When KLi4TaO5 (P-1) is calculated with SevenNet-0 (machine-learned potential), the volume is 11.3 Å³/atom.